rhombohedral Ag3As2Cs2K [R-3m, rhombohedral] by r2SCAN+rVV10 shifted to the HSE06 gap -> RI at 589 nm (polarization ⊥ c) 3.32, refractive index n in the crystallographic c direction at λ = 589 nm 3.10
monoclinic Hg2Mn3O8 [C2/m, monoclinic] by r2SCAN+U -> electron density-of-states effective mass 2.2 m0, 300 K effective density of conduction-band states NC 8.3e+19 per cm³, energy difference from the first conduction band to the next with the same spin 0.14 eV, mh 5.5 m0, valence band DOS mass 7.7 m0, effective valence band density of states (300 K) 5.4e+20 per cm³
PdGeSeS2 [C2/m] by r2SCAN+rVV10 -> elastic tensor component C44 20.8 GPa, elastic tensor component C55 3.9 GPa, elastic tensor component C66 7.1 GPa, elastic tensor component C15 0.9 GPa, elastic tensor component C25 -0.9 GPa, elastic tensor component C35 -0.8 GPa
C16H13FN2O2 [P-1] by r2SCAN+rVV10 -> effective electron mass along a direction 22° from [010] 6.6 m0, electron effective mass along an axis tilted 14 degrees from [1−11] 12 m0, electron effective mass along an axis tilted 17 degrees from [10−1] 24 m0
hexagonal Ga2TiZr6 [P-62m, hexagonal] by r²SCAN -> absorptive part ε2 of the interband dielectric function averaged from 800 to 2500 nm 43
orthorhombic AlOSc3 [Cmcm, orthorhombic] by r²SCAN -> abs(CQ) for O 0.545 MHz, highest ν_NQR(O) 0.157 MHz
triclinic (H3O)Na3(UO2)2(SeO3)4·H2O [P-1, triclinic] by r2SCAN+rVV10 shifted to the HSE06 gap -> photon energy at which the direct absorption coefficient reaches 1 μm⁻¹ 4.00 eV, computed energy difference ΔE (absorption onset minus band gap) 0.11 eV, photon energy at which the direct absorption coefficient reaches 10 μm⁻¹ 4.20 eV, linear absorption coefficient (direct transitions, 589 nm) 0.00 per μm, ideal solar cell efficiency for a 0.5 μm thick absorber with direct absorption only 0.0 %
rhombohedral Ac2HfO6Sr [R3, rhombohedral] by r2SCAN shifted to the HSE06 gap -> RI at 589 nm (polarization ⊥ c) 2.01, refractive index n in the crystallographic c direction at λ = 589 nm 1.98
hexagonal FrI3Mg [P6_3/mmc, hexagonal] by r2SCAN+rVV10 -> energy offset between the first and second valence bands 0.15 eV
monoclinic Au3Ba3Sr2 [Cm, monoclinic] by r²SCAN -> NN Sr–Au separation 3.09 Å, NN Ba–Au separation 3.17 Å
triclinic C16H11Cl2CuN3O2 [P-1, triclinic] by r2SCAN+rVV10 -> 3d orbital population per Cu atom (occupied states) 9.3, mean energy of the filled copper 3d states measured from the valence band edge -2.10 eV, 2p orbital population per C atom (occupied states) 2.7, mean energy of the filled carbon 2p states measured from the valence band edge -5.30 eV, 2p orbital population per O atom (occupied states) 4.4, mean energy of the filled oxygen 2p states measured from the valence band edge -4.39 eV
hexagonal AcAl3Pd2 [P6/mmm, hexagonal] by r²SCAN -> average volume per atom 19.4 Å3/atom
rhombohedral CdIn2O6Ti [R3, rhombohedral] by r²SCAN -> distance to the convex hull 54 meV atom⁻¹, crystal binding energy relative to isolated atoms 4.91 eV per atom, crystal density 6.56 g/cm3
tetragonal In2Mg4Y [P4_2/mnm, tetragonal] by r²SCAN (remark: elastically unstable) -> crystal density 4.10 g/cm3
triclinic O9S2U [P-1, triclinic] by r2SCAN shifted to the HSE06 gap + SOC -> long-wavelength refractive index 1.68, high-frequency dielectric constant 2.82, 589 nm refractive index 1.70, birefringence in the long-wavelength limit 0.098, double refraction for 589 nm light 0.095, Abbe no. 45
Na2Tl2OsO6 [C2/m] by r²SCAN -> CBM effective mass 0.33 m0